hexagonal CdAg3 (space group P6_3/mmc, #194); DFT-PBEsol; a-axis lattice constant 5.784 angstrom; unit cell dimension c 4.778 angstrom; mass density 10.46 g cm⁻³; avg. NN distance rNN 2.875 angstrom; min. internuclear distance 2.869 angstrom
SrAl4 (space group I4/mmm), Ge substituting for Al (5-fold site), 2.78% Ge; DFT-PBEsol; a-axis lattice constant 4.425 angstrom; unit cell dimension c 11.14 angstrom; mean dopant–neighbour distance over the 5 closest atoms 2.636 angstrom; volume change per atom -0.238 %
tetragonal ScNi (space group P4/mmm, #123), substitutional platinum on the nickel site, 12.5% Pt doping, +3% biaxial strain in the (001) plane; DFT-PBEsol; a-axis lattice constant 3.218 angstrom; unit cell dimension c 3.058 angstrom; mean dopant–neighbour distance over the 14 closest atoms 2.939 angstrom; volume change per atom 0.937 %
monoclinic AlGa2In3P6 (space group C2, #5); DFT-PBEsol; a-axis lattice constant 12.70 angstrom; b 5.648 angstrom; unit cell dimension c 8.015 angstrom; mass density 4.252 g cm⁻³; avg. NN distance rNN 2.417 angstrom; conventional-cell β 108.8 °